At the DFT (r2SCAN) level, Cu (copper) in Fm-3m ([100] tensile deformation with full transverse and shear relaxation) (remark: past the first instability in r2SCAN) shows a transverse strain ε⊥ orthogonal to [010] and the load under an applied tensile strain of 35% of -6.2 %, a transverse strain ε⊥ orthogonal to [010] and the load under an applied tensile strain of 37.5% of -6.4 %, a transverse strain ε⊥ orthogonal to [010] and the load under an applied tensile strain of 40% of -6.5 %, a transverse strain ε⊥ orthogonal to [010] and the load under an applied tensile strain of 42.5% of -6.6 % and a transverse strain ε⊥ orthogonal to [010] and the load under an applied tensile strain of 45% of -6.7 %.
According to DFT (r2SCAN), Ta (elemental tantalum) in Im-3m (relaxed [100] tensile loading at a fixed hydrostatic pressure of −2 GPa, stress and strain measured from equilibrium at that pressure) has a lateral strain ε_lat parallel to [010] at 15% axial extension of -4.9 %, a lateral strain ε_lat parallel to [010] at 16.4% axial extension of -5.4 %, a lateral strain ε_lat parallel to [010] at 17.5% axial extension of -5.7 %, a lateral strain ε_lat parallel to [010] at 18.1% axial extension of -6.0 %, a lateral strain ε_lat parallel to [010] at 18.8% axial extension of -6.2 % and a lateral strain ε_lat parallel to [010] at 20% axial extension of -6.7 %.
According to DFT (r2SCAN), SrTiO₃ (strontium titanium oxide) in Pm-3m (cubic perovskite structure, in tension along [111], other stresses relaxed) (remark: in r2SCAN the structure is unstable, or nearly so, even before it's strained; run without spin, though a magnetic state lies lower at the highest stress) has a transverse strain ε⊥ orthogonal to [1-10] and the load under an applied tensile strain of 45% of -5.3 %, a transverse strain ε⊥ orthogonal to [1-10] and the load under an applied tensile strain of 47.5% of -5.4 %, a transverse strain ε⊥ orthogonal to [1-10] and the load under an applied tensile strain of 50% of -5.6 %, a transverse strain ε⊥ orthogonal to [1-10] and the load under an applied tensile strain of 52.5% of -5.8 % and a transverse strain ε⊥ orthogonal to [1-10] and the load under an applied tensile strain of 55% of -6.0 %.
At the DFT (r2SCAN) level, WSi2 in I4/mmm (C11b structure, under a constant hydrostatic tension of 2 GPa, in tension along [100], other stresses relaxed, stress and strain counted from the hydrostatic state) shows a lateral strain ε_lat parallel to [010] at 1% axial extension of -0.2 %, a lateral strain ε_lat parallel to [010] at 2.5% axial extension of -0.5 %, a lateral strain ε_lat parallel to [010] at 5% axial extension of -1.1 %, a lateral strain ε_lat parallel to [010] at 7.5% axial extension of -1.6 %, a lateral strain ε_lat parallel to [010] at 10% axial extension of -2.1 % and a lateral strain ε_lat parallel to [010] at 12.5% axial extension of -2.7 %.
According to DFT (r2SCAN), GaN (gallium mononitride) in P6₃mc (wurtzite, [0001] tension at a fixed hydrostatic pressure of 8 GPa, other stress components relaxed, stress and strain relative to the hydrostatic state) has a lateral strain ε_lat parallel to [2-1-10] at 15% axial extension of -1.8 %, a lateral strain ε_lat parallel to [2-1-10] at 15.8% axial extension of -1.7 %, a lateral strain ε_lat parallel to [2-1-10] at 17.5% axial extension of -1.7 % and a lateral strain ε_lat parallel to [2-1-10] at 20% axial extension of -1.3 %.
According to DFT (r2SCAN), CoSi₂ (cobalt disilicide) in Fm-3m (fluorite phase, relaxed tensile test along [100], constant confining pressure of 8 GPa, σ and ε referenced to the hydrostatically compressed crystal) (remark: run without spin, though a magnetic state lies lower at the highest stress) has a transverse strain ε⊥ orthogonal to [010] and the load under an applied tensile strain of 1% of -0.4 %, a transverse strain ε⊥ orthogonal to [010] and the load under an applied tensile strain of 2.5% of -0.9 %, a transverse strain ε⊥ orthogonal to [010] and the load under an applied tensile strain of 5% of -1.8 %, a transverse strain ε⊥ orthogonal to [010] and the load under an applied tensile strain of 7.5% of -2.7 %, a transverse strain ε⊥ orthogonal to [010] and the load under an applied tensile strain of 10% of -3.5 % and a transverse strain ε⊥ orthogonal to [010] and the load under an applied tensile strain of 12.5% of -4.3 %.
At the DFT (r2SCAN) level, Si (elemental silicon) in Fd-3m (uniaxial tension along [111] superimposed on a constant hydrostatic pressure of 8 GPa, other stress components relaxed, stress and strain relative to the hydrostatic state) shows a lateral strain ε_lat parallel to [1-10] at 1% axial extension of -0.2 %, a lateral strain ε_lat parallel to [1-10] at 2.5% axial extension of -0.6 %, a lateral strain ε_lat parallel to [1-10] at 5% axial extension of -1.0 %, a lateral strain ε_lat parallel to [1-10] at 7.5% axial extension of -1.5 %, a lateral strain ε_lat parallel to [1-10] at 10% axial extension of -1.9 % and a lateral strain ε_lat parallel to [1-10] at 12.5% axial extension of -2.3 %.
At the DFT (r2SCAN) level, an ordered alloy with S substituting for 1 of 8 As atoms in GaAs (gallium monoarsenide) in F-43m (F-43m Ga₈As₇S cell, zero net charge, [111] tensile loading, transverse and shear stresses relaxed) shows a lateral strain ε_lat parallel to [1-10] at 1% axial extension of -0.2 %, a lateral strain ε_lat parallel to [1-10] at 2.5% axial extension of -0.6 %, a lateral strain ε_lat parallel to [1-10] at 5% axial extension of -1.1 %, a lateral strain ε_lat parallel to [1-10] at 7.5% axial extension of -1.5 %, a lateral strain ε_lat parallel to [1-10] at 10% axial extension of -1.8 % and a lateral strain ε_lat parallel to [1-10] at 11.2% axial extension of -1.9 %.